DFT results

compound & symmetry & system & method & remark & result \\
\hline
amorphous Ga-Zn oxide (Ga:Zn = 1:5) & - & Ga atom (neighbours O at 1.81, 1.84 and 1.91 Å; H at 1.59 Å; nearest metal Zn at 2.87 Å; 1.59 Å from the defect) at an O vacancy holding two H (charge 0; as two H on metals; the missing O was bonded to 2 Ga and 1 Zn; nearest metals Ga at 1.7 Å, Zn at 1.9 Å, Ga at 2.9 Å, Zn at 3.4 Å and Zn at 3.6 Å) & HSE06 on r2SCAN geometries & such values missed their lab check; a learned potential made the glass; includes a lasting rearrangement of the glass & quadrupole coupling C_Q of ⁷¹Ga 20.2 MHz; field-gradient asymmetry η 0.24 \\
WF4Cl⁺ + Cl + 2e⁻ channel in electron ionization of gaseous WF4Cl2 & - & - & r2SCAN-D4//ωB97X-D3(BJ) & not checked against measurements & thermochemical threshold energy at 0 K 11.85 eV \\
α-Al2O3 & R-3c & P substituting for Al (P(Al)), spin magnetic moments of 1 and 0 μB in charge states -3 and -4, respectively & r2SCAN meta-GGA & one charge is never the lowest (negative U); an unsure charge correction; such barriers missed their lab check, and real ones can be far lower & classical capture barrier from the configuration-coordinate curves (electron capture at charge -3) 0.19 eV; Marcus capture barrier (electron capture at charge -3) 0.16 eV \\
the reaction SiI3OCH(CH2N(CH3)2)(CH3)* → SiI2OCH(CH2N(CH3)2)(CH3)* + I* on Ni/Si-terminated NiSi(111) & - & - & rev-vdW-DF2 & it probably has a faster way to split & Si-I distance in the transition state (breaking bond) 2.94 Å; magnitude of the transition state's imaginary frequency (rigid slab) 29 cm-1; net Bader charge on the adsorbate in the transition state -0.48 e; zero-point correction to the forward barrier -0.03 eV \\
third transition state in the aqueous cleavage of the Si-O bond of Si(OSiH3)2(OH)-OSiH3 (a cluster model of SiO2) by water & - & 3 further explicit waters, in pure water, associative path; at this point: H transfer & ωB97M-V/SMD//B3LYP-D4 & - & Si-O Wiberg bond order (bond to the leaving group) 0.43; intrinsic atomic orbital charge on the central Si 1.87 e; intrinsic atomic orbital charge on the leaving O -0.90 e \\
2H-WSe2 & P63/mmc & N-vacancy pair (N(Se)–Va(Se)), 2H polytype, at the measured lattice, charge -1, atom: Se with 3 W at 2.49 to 2.52 Å, 3.5 Å from the defect & r2SCAN ΔSCF & such values missed their lab check, which had only other elements; the ground state's spin is unsure & core-level Se 3d binding-energy shift (relative to the perfect crystal) -0.48 eV; initial-state part of the Se 3d shift (relative to the perfect crystal) -0.49 eV; final-state (screening) part of the Se 3d shift (relative to the perfect crystal) 0.01 eV \\
Mo & Im-3m & sulfur interstitial at a 71° mixed dislocation with Burgers vector b = 1/2⟨111⟩, b = 1/2⟨111⟩, line direction ⟨111⟩, slip plane (110), defect spacing of 8.1 Å along the line & DFT (PBEsol) & the same calculation in r2SCAN missed its lab check in other metals & binding energy to the dislocation (positive if they attract) 4.75 eV \\
gas-phase dissociative ionization e⁻ + Hf(vinyl)Cl3 → HfCl3 + C2H3⁺ + 2 e⁻ & - & - & ωB97M-V//ωB97X-D3(BJ) & not checked against measurements & thermochemical threshold energy at 0 K 12.20 eV \\
wurtzite-type GaN with magnesium substituted on 16.7% and zirconium on 16.7% of the cation sites & - & (0001) film, 0% epitaxial strain, one Ga32Mg8Zr8N48 SQS supercell & r2SCAN+rVV10 & - & density 5.435 g/cm³; effective polar phonon frequency (perpendicular to c) 528 cm-1; effective polar phonon frequency (along c) 450 cm-1 \\
the reaction CH3C(CH2)NCHCNC* → CH3C(CH2)NCHC* + CN* on Ni-terminated δ-Ni2Si(100) (axes b < a < c) & - & - & optB88-vdW//rev-vdW-DF2 & not checked against measurements; the surface itself rearranges & reaction energy (each species adsorbed separately) -0.48 eV \\
crystalline InGaZnO4 (R3m) at a substitutional Ti doping level of 1.4×10²¹/cm³ (Zn-site fraction 11.1%) & - & crystal with Ga and Zn in separate layers, periodic array of neutral dopants, at the undoped r2SCAN lattice, site symmetry m & r2SCAN meta-GGA & not checked against measurements & magnetic moment per dopant 0.81 μB \\
amorphous HfO2 with 6.7 OH per nm² & - & reaction O-H* + SiMe3(OMe) → O-SiMe3* + MeOH (SiMe3(OMe) = methoxytrimethylsilane), 1.19 nm² cell & rev-vdW-DF2//r2SCAN+rVV10 & r2SCAN+rVV10 missed its lab check on barriers; one patch of a glass that a learned potential made & activation barrier (from the adsorbed state) 1.05 eV; transition-state energy (relative to the separated reactants) 0.00 eV \\
reaction Ru(cod)* → Ru(cyclo[CCH2CH2CHCHCH2CH2CH])* + H* on Ru(0001) & - & cod: 1,5-cyclooctadiene & r2SCAN+rVV10//rev-vdW-DF2 & the same calculation in rev-vdW-DF2 missed its lab check & activation barrier from the adsorbed reactant 0.21 eV \\
a free-standing (11-20) film of 2 cation layers cut from α (corundum, R-3c) Ga2O3 & - & indexed on a 5.0 × 5.0 × 13.4 Å cell, bare & HSE06 on r2SCAN+rVV10 geometries & not checked against measurements; it may have no barrier to the lower form; only metastable; the k-mesh can miss a band edge & ionisation energy (mean of both faces) 7.97 eV; electron affinity (mean of both faces) 4.79 eV; computed band gap (counting any surface states) 3.18 eV \\
wurtzite AlN with 33.3% Sc on the cation sublattice & - & (0001) film, +3% epitaxial strain, one Al32Sc16N48 SQS supercell & r2SCAN+rVV10 & not checked against measurements & longitudinal sound speed along c at open circuit 8.39 km/s \\
gas-phase reaction WO(OMe)4 → WO(OMe)3 + OMe & - & - & a collision-limit estimate on ωB97M-V//PBE0-D3(BJ) & not checked against measurements & log10 of an upper bound on the high-pressure rate constant in s⁻¹ (200 °C) -19.3; log10 of an upper bound on the high-pressure rate constant in s⁻¹ (300 °C) -12.5; log10 of an upper bound on the high-pressure rate constant in s⁻¹ (400 °C) -7.8 \\
gas-phase reaction NbF5 + HCOOH → Nb(HCOO)F4 + HF & - & - & transition-state theory with Eckart tunneling on PW6B95-D3(BJ)//ωB97X-D3(BJ) & the same calculation in ωB97M-V missed its lab check on rates; overstated, as the saddle lies below the reactants & log10 of the rate constant in cm³ molecule⁻¹ s⁻¹ (100 °C, high-pressure limit) -15.4; log10 of the rate constant in cm³ molecule⁻¹ s⁻¹ (200 °C, high-pressure limit) -15.2; log10 of the rate constant in cm³ molecule⁻¹ s⁻¹ (300 °C, high-pressure limit) -15.0; log10 of the rate constant in cm³ molecule⁻¹ s⁻¹ (400 °C, high-pressure limit) -14.9 \\
O vacancy near the amorphous Al2O3/amorphous InGa3Zn2O8 interface & - & 1.3 Å into the amorphous Al2O3 from interface 2, total charge 0, reaction: the O vacancy + H2 → 2 H on its cations & r2SCAN meta-GGA & one path at one site in one model; not checked against measurements & forward barrier 0.20 eV; reverse barrier 1.59 eV; reaction energy (final less initial state) -1.39 eV \\
amorphous indium zinc oxide with an atomic In:Zn ratio of 1:1 & - & In atom (bonded to 5 O; 3.51 Å from the defect) at an O vacancy (charge 0; the missing O was bonded to 1 In and 3 Zn; nearest metals Zn at 1.5 Å, Zn at 1.7 Å, Zn at 1.7 Å, Zn at 2.7 Å and In at 3.0 Å) & LAK on r2SCAN geometries & such values missed their lab check, which had only other elements; a learned potential made the glass; it may ionize in a larger cell; includes a lasting rearrangement of the glass & quadrupole coupling C_Q of ¹¹⁵In 180 MHz \\
cubic BAs & - & S substituting for As (S(As)), [defect] = 1×10²⁰ cm⁻³, q = +1, ignoring scattering from mobile carriers & HSE06 (partly with r2SCAN force constants) + T-matrix and Boltzmann transport & the same calculation in r2SCAN missed its lab check on dopants that give free carriers & mean phonon-defect scattering rate from the mass change alone (1.5 THz) 0.067 ns⁻¹; mean phonon-defect scattering rate from the mass change alone (2 THz) 0.21 ns⁻¹; mean phonon-defect scattering rate from the mass change alone (3 THz) 1.1 ns⁻¹; mean phonon-defect scattering rate from the mass change alone (4 THz) 4.1 ns⁻¹; mean phonon-defect scattering rate from the mass change alone (6 THz) 29 ns⁻¹; mean phonon-defect scattering rate from the mass change alone (8 THz) 51 ns⁻¹ \\
a shorted capacitor of polar (Pca21) Hf0.5Zr0.5O2 (001) between W(110) electrodes & - & 8 cation planes thick, ordered alloy, bcc W strained to fit the film, abrupt single-domain model, polarization counted from cubic fluorite, with 1 O added for each outermost cation at its top interface, polarized away from the top interface & r2SCAN+rVV10 & not checked against measurements & out-of-plane polarization in the film's middle as a share of the bulk's 99 % \\
amorphous In-Ga oxide (In:Ga = 3:1) & - & O atom (bonded to 4 In; 2.63 Å from the defect) at interstitial H (charge -1; as a hydroxyl; nearest metals In at 2.5 Å, In at 2.7 Å, In at 2.7 Å, In at 2.7 Å and In at 2.8 Å) & LAK on r2SCAN geometries & such values missed their lab check; a learned potential made the glass; it may ionize in a larger cell; metals trap two of the electrons, and in HSE06 such forms are almost never as stable as charge +1 & quadrupole coupling C_Q of ¹⁷O 2.81 MHz \\
tetragonal polymorph of HfO2 (P42/nmc) with silicon replacing 9.38% of the host cations & - & cell and ions relaxed to zero stress, single Hf29Si3O64 SQS cell & r2SCAN meta-GGA & the same calculation in r2SCAN+rVV10 missed its lab check; the tetragonal cell is distorted, and is tetragonal only on average & mean static permittivity (at fixed strain) 30.8; lowest principal static permittivity (at fixed strain) 17.9; middle principal static permittivity (at fixed strain) 34.9; highest principal static permittivity (at fixed strain) 39.7 \\
clean Si(001)-2×1 & - & reaction H2Se(g) → SeH* + H* (dissociative adsorption) at the two atoms of one dimer (bare Si and bare Si), 2.36 nm² cell & RPBE//r2SCAN+rVV10 & not checked against measurements & reaction energy (from the separated reactants to the product) -2.11 eV \\